formula & space group & case & functional & remark & E_form [eV] \\
\hline
CaZn2Sn2 & P4/nmm & v_Zn^{0} (5-fold site), pure-element reservoirs, 30-atom supercell & DFT-PBEsol & doubtful & -0.16 \\
ZrGeSiN4 & I2_12_12_1 & Li_i^{0}, pure-element reservoirs, 28-atom supercell & optB88-vdW & doubtful: it includes the strain energy of another functional's geometry & 1.86 \\
SnSi4 & I-4m2 & Si_Sn^{0}, in the tin-rich limit, using a cell of 30 atoms & LAK & doubtful: it includes the strain energy of another functional's geometry & -0.91 \\
ZrTi2SnSe8 & - & v_Se^{0} (next to 1 Sn and 2 Ti) in a sheet, pure-element reservoirs, 24-atom supercell & PET-OMat-S (machine-learned potential) & - & 0.52 \\
Cd4S3Te & Pm & S_Te^{0}, pure-element reservoirs, 32-atom supercell & DFT (r2SCAN) & - & -0.72 \\
Ba2Cu4SnGe3 & P-4m2 & neutral Cu-on-Ge antisite (4-fold site), 30-atom cell, from the pure elements & PET-OMat-S (machine-learned potential) & - & 0.76 \\
In4NPAs2 & Pmm2 & P_As^{0}, pure-element reservoirs, 32-atom supercell & PET-OMat-S+D3(BJ) (machine-learned potential) & - & -0.12 \\
Ti3Cu2O & P4_132 & v_Cu^{0}, pure-element reservoirs, 24-atom supercell & DFT (r2SCAN) & - & 2.22 \\
Al3NP2 & P-4m2 & N_P^{0} (site 1 of 3), pure-element reservoirs, 48-atom supercell & MACE-MPA-0+D3(BJ) (machine-learned potential) & - & -1.22 \\
Zn6S5Se & C222 & v_S^{0} (site 3 of 3), pure-element reservoirs, 24-atom supercell & PET-OMAD-S+D3(BJ) (machine-learned potential) & - & 3.86 \\
Pb4Cd3SnSe8 & Pm & v_Se^{0} (site 5 of 8), pure-element reservoirs, 32-atom supercell & DFT-PBEsol & - & 1.78 \\
Ba3Co4Ge4 & I-43m & Co_Ge^{0}, pure-element reservoirs, 33-atom supercell & SOGGA & doubtful: it includes the strain energy of another functional's geometry & 3.01 \\
MgZrCu4 & F-43m & Mg_Zr^{0}, pure-element reservoirs, 24-atom supercell & WC & doubtful: it includes the strain energy of another functional's geometry & 0.02 \\
Mg2TiO4 & Pbam & Mg_Ti^{0}, pure-element reservoirs, 28-atom supercell & optPBE-vdW & doubtful: it includes the strain energy of another functional's geometry & 6.20 \\
ZrTiPt2Si2 & P-4m2 & v_Si^{0} (site 2 of 2), pure-element reservoirs, 48-atom supercell & SevenNet-0+D3(BJ) (machine-learned potential) & - & 2.45 \\
MgHg3Zn2Te6 & P3m1 & v_Zn^{0} (site 1 of 2), pure-element reservoirs, 36-atom supercell & DFT-PBEsol & doubtful & 2.20 \\
La8SnSb3Te4 & R-3m & v_Te^{0} (site 1 of 2), pure-element reservoirs, 32-atom supercell & hybrid DFT (HSE06) & doubtful: it includes the strain energy of another functional's geometry & 4.43 \\
Heusler NbCo2Al & Fm-3m & neutral Co-on-Nb antisite, 32-atom cell, from the pure elements & DFT (r2SCAN) & - & 1.61 \\
Zr7CN6 & C2/m & neutral Zr vacancy (site 1 of 4), 42-atom cell, from the pure elements & r²SCAN+SOC & doubtful: it includes the strain energy of another functional's geometry & 3.12 \\
Fe2ZnAl & I4/mmm & neutral Fe vacancy, 36-atom cell, from the pure elements & DFT-PBEsol & - & 1.12 \\
Ca2RhPdN & P4/mmm & Pd_Ca^{0}, pure-element reservoirs, 40-atom supercell & r²SCAN+SOC & doubtful: it includes the strain energy of another functional's geometry & 2.41 \\
Sc5ZrSb6 & C2/m & v_Sc^{0} (site 3 of 3), pure-element reservoirs, 48-atom supercell & DFT (r2SCAN) & - & 3.03 \\
Hf6CN5 & P2/m & O_i^{0}, pure-element reservoirs, 24-atom supercell & hybrid DFT (HSE06) & doubtful: it includes the strain energy of another functional's geometry & 0.00 \\
Ge7S2Se3Te2 & Cm & F_i^{0}, pure-element reservoirs, 42-atom supercell & DFT-PBEsol & - & -1.32 \\